Calculated properties

- Hf2Ru (#139): HSE06 hybrid DFT theoretical electronic band gap 0.00 eV
- B2CrRe (#38): DFT (PBEsol) formation energy -0.40 eV/atom
- CInZr2 (#160): r2SCAN+SOC formation energy -0.84 eV/atom
- ZnHfN2 (I-42d), +2.4% biaxial strain in the (001) plane, other dimensions held: HSE06 hybrid DFT theoretical electronic band gap 3.32 eV
- TaNb2Ru2N5 (P3m1): HISS theoretical electronic band gap 0.00 eV
- Pd2PtV (#123), -0.8% (100) biaxial strain: HSE06 hybrid DFT cell volume per atom 14.6 Å³/atom
- CsPdBr3 (C2/m): r2SCAN+D3(BJ)-ATM static εr 5.9
- rock-salt NaF (Fm-3m): TPSSh theoretical electronic band gap 7.97 eV [observed: band gap 11.5 eV (approximate value)]
- CdSeTe4Zn4 (#160), -1.2% (10-10) biaxial strain: Stillinger-Weber (force field) cell volume per atom 27.8 Å³/atom
- La2CoGa (R3m): r2SCAN meta-GGA average electron speed at the Fermi level 2.083 10⁵ m/s
- InSbSc2 (#166): DFT (PBEsol) C13 53.05 GPa, C33 89.78 GPa, C44 44.66 GPa, polycrystalline Poisson's ratio ν (Hill average) 0.330, aggregate compressional wave velocity VP 4.120 km/s, polycrystalline shear wave velocity 2.076 km/s
- Zr2CS MAX phase (P63/mmc), -3% biaxial strain in the (10-10) plane: r2SCAN meta-GGA electron-phonon coupling strength λ 0.156, average distance an electron travels between collisions at 300 K 21.33 nm